First-principles data

When the reaction SiH2Cl* → SiH* + HCl(g) (elimination from an adsorbed fragment; the group's Cl leaves with one of its own H atoms) at two bonded surface atoms (Si-SiH2Cl and Si-H) on Si(110) with H termination away from the reaction site (1.25 nm² surface cell) is calculated with transition-state theory on ωB97M-V//r2SCAN+rVV10 with a CCSD(T) cluster correction (remark: not checked against measurements; the products lie above the transition state), the log10 of k in 1/s for the activated step at a temperature of 400 °C is -9.3, the log10 of k in 1/s for the activated step at a temperature of 600 °C is -4.0, the log10 of k in 1/s for the activated step at a temperature of 800 °C is -0.8 and the log10 of k in 1/s for the activated step at a temperature of 1000 °C is 1.5.

We ran transition-state theory on ωB97M-V//r2SCAN+rVV10 on the reaction O-HfCl3* + H2O + H2O → O-HfCl2(OH)* + HCl + H2O (co-reactant's ligand exchange; following O-H* + HfCl4 → O-HfCl3* + HCl; the grafted Hf is bonded to one O and one OH of the surface) on α-cristobalite SiO$_2$(101) surface with a single-silanol density of 4.9 nm⁻² (1.63 nm² surface cell) (remark: r2SCAN+rVV10 missed its lab check on barriers; a lower path may exist; the products lie above the transition state; the saddle may be that of another motion) and found that its log10 k$_{ads}$→TS (k in s⁻¹) at 100 °C is -5.6, its log10 k$_{ads}$→TS (k in s⁻¹) at 200 °C is -1.7, its log10 k$_{ads}$→TS (k in s⁻¹) at 300 °C is 0.9 and its log10 k$_{ads}$→TS (k in s⁻¹) at 400 °C is 2.7.

We ran transition-state theory on HSE06-D3(BJ)//r2SCAN+rVV10 on the reaction Si2H5* + H* → SiH2* + SiH4(g) (elimination from an adsorbed fragment; the group's SiH3 leaves with the other site's H, and its Si atom bonds to that site) at two bonded surface atoms (Ge-Si2H5 and Ge-H) on Si(110) slab with the remaining surface sites capped by H atoms (1.25 nm² supercell) (remark: not checked against measurements; a lower path may exist) and found that its decimal log of the per-second rate constant for surmounting the reaction barrier at 400 °C is -5.3, its decimal log of the per-second rate constant for surmounting the reaction barrier at 600 °C is -0.9, its decimal log of the per-second rate constant for surmounting the reaction barrier at 800 °C is 1.9 and its decimal log of the per-second rate constant for surmounting the reaction barrier at 1000 °C is 3.8.

When the etch step (*N)SiF3 + HF(g) + HF(g) → *NH + HF(g) + SiF4(g) (HF breaking the last Si-N back bond, with a second HF as the proton's relay; once the site has reacted with 2 HF) on amorphous Si$_3$N$_4$ surface with 4.3 F/nm² and 4.3 NH/nm² (initial d(Si-F) = 1.57, 1.57, 1.58 Å and d(Si-N) = 1.68 Å at the reacting Si, 1.68 Å bond broken, cell area 1.16 nm²) is calculated with transition-state theory on r2SCAN+rVV10 (remark: this method missed its lab check on barriers; a higher saddle may lie on the way; a lower adsorbed state, with the proton already passed, may exist; its edge-sharing tetrahedra may be unusually reactive; one patch of a glass that a learned potential made; one site of one small amorphous model; the reference surface relaxed to a lower form; the surface is metastable, as it has a lower form), the log10 of the elementary-step rate constant in s⁻¹ from the adsorbed state at T = 25 °C is -4.3, the log10 of the elementary-step rate constant in s⁻¹ from the adsorbed state at T = 250 °C is 2.2 and the log10 of the elementary-step rate constant in s⁻¹ from the adsorbed state at T = 600 °C is 5.6.

We ran transition-state theory on rev-vdW-DF2//r2SCAN+rVV10 on the reaction C3H8(g) → CH(CH3)2* + H* (dissociative adsorption; CH(CH3)2 goes to the Si atom and H to the C atom) at an atom of a step's edge and a top atom bonded to it (bare C and bare Si) on 4H-polytype SiC, (0001) surface with bilayer steps, remaining dangling bonds terminated by H (2.62 nm² surface cell) (remark: r2SCAN+rVV10 missed its lab check on barriers) and found that its log10 k$_{ads}$→TS (k in s⁻¹) at 1100 °C is 9.1.